crystal  system  functional  remark  result
an O vacancy near the interface of amorphous SiO2 on amorphous InGaZnO4  0.8 Å into the amorphous InGaZnO4 from interface 1, total charge 0, reaction: among the atoms of the O vacancy + H2, a step that breaks Ga-H, In-O, In-O, In-Si and O-H and forms Ga-H, In-O, In-O and Si-H  HISS + transition-state theory with a kT/h prefactor  one path at one site in one model; a more direct path may be much lower; not checked against measurements  log10 of the zero-point-corrected forward rate per second (at 125 °C) -5.9; log10 of the zero-point-corrected forward rate per second (at 400 °C) 2.0; log10 of the zero-point-corrected reverse rate per second (at 125 °C) -11.0; log10 of the zero-point-corrected reverse rate per second (at 400 °C) -1.0
Si DB with Si_2O backbonding near the HfSiO$_4$/Si(001) interface  0.7 Å into the Si from interface 1, the upper (001) face of Si against HfSiO4, total charge 0, reaction: Si• + H2 → Si-H + H  r²SCAN + transition-state theory with a kT/h prefactor  one path at one site in one model; the released atom ends up bonded, not free; the same calculation in HSE06 missed its lab check  log10 of the zero-point-corrected forward rate per second (at 125 °C) 6.4; log10 of the zero-point-corrected forward rate per second (at 400 °C) 9.3
a Si dangling bond (backed by two N and one O) near the interface of Si2N2O on Si(001)  3.4 Å into the amorphous Si2N2O from interface 2, total charge 0, reaction: Si• + H2 → Si-H + H  RPBE + transition-state theory with a kT/h prefactor  one path at one site in one model; the released atom ends up bonded, not free; not checked against measurements  log10 of the zero-point-corrected forward rate per second (at 125 °C) 3.0; log10 of the zero-point-corrected forward rate per second (at 400 °C) 7.3
N atom with a dangling bond and two back bonds to Si near the boundary between nitridated SiO$_2$ and the (110) Si substrate  0.3 Å into the amorphous SiO2 from interface 2, total charge +1, reaction: among the atoms of N-H + H on an anion, a step that breaks Si-Si, Si-H, Si-H and N-H and forms Si-N, Si-Si and H-H  HSE06 + transition-state theory with a kT/h prefactor  one path at one site in one model; a more direct path may be much lower; not checked against measurements  log10 of the zero-point-corrected forward rate per second (at 125 °C) -11.2; log10 of the zero-point-corrected forward rate per second (at 400 °C) -1.1; log10 of the zero-point-corrected reverse rate per second (at 125 °C) -8.4; log10 of the zero-point-corrected reverse rate per second (at 400 °C) 0.6
Si dangling bond bonded to two C atoms and one N atom near the interface between nitrided SiO2 and 4H-SiC(11-20)  0.6 Å into the 4H-SiC from interface 1, total charge 0, reaction: Si-H → H in one of that atom's back bonds  RPBE + transition-state theory with a kT/h prefactor  one path at one site in one model; the bonds that change differ from those named; the same calculation in HSE06 missed its lab check  log10 of the zero-point-corrected forward rate per second (at 125 °C) -24.9; log10 of the zero-point-corrected forward rate per second (at 400 °C) -9.2; log10 of the zero-point-corrected reverse rate per second (at 125 °C) 7.6; log10 of the zero-point-corrected reverse rate per second (at 400 °C) 10.0
SiO$_2$ on Si$_{0.75}$Ge$_{0.25}$(001) coherently strained to Si  Si dangling bond (backed by two Si and one Ge, a centre of the Pb family) near the interface, 0.9 Å into the Si0.75Ge0.25 from interface 1, total charge 0, reaction: Si-H → bare Si + H on a nearby anion  HSE06 + transition-state theory with a kT/h prefactor  one path at one site in one model; this method missed its lab check  log10 of the zero-point-corrected forward rate per second (at 125 °C) -11.8; log10 of the zero-point-corrected forward rate per second (at 400 °C) -1.5
(001) silicon with a Si$_4$O$_5$N$_2$ overlayer  Si dangling bond (backed by three Si, a centre of the Pb family) near the interface, 0.9 Å into the Si from interface 1, total charge 0, reaction: Si-H + HF → Si-F + H2  r²SCAN + transition-state theory with a kT/h prefactor  one path at one site in one model; the reactants have a lower arrangement; not checked against measurements  log10 of the zero-point-corrected forward rate per second (at 125 °C) -2.8; log10 of the zero-point-corrected forward rate per second (at 400 °C) 3.9
twofold-coordinated N with a dangling bond (bonded to two Si) near Si$_3$N$_4$/Al$_{0.25}$Ga$_{0.75}$N interfaces on polar Al$_{0.25}$Ga$_{0.75}$N faces  5.2 Å into the amorphous Si3N4 from interface 1, the metal face, (0001), of Al0.25Ga0.75N against Si3N4, total charge +1, reaction: N-H + H on an anion → bare N + H2  r²SCAN + transition-state theory with a kT/h prefactor  one path at one site in one model; the bonds that change differ from those named; a lower spin state wasn't relaxed; not checked against measurements  log10 of the zero-point-corrected forward rate per second (at 125 °C) -46.3; log10 of the zero-point-corrected forward rate per second (at 400 °C) -21.9; log10 of the zero-point-corrected reverse rate per second (at 125 °C) -2.9; log10 of the zero-point-corrected reverse rate per second (at 400 °C) 3.8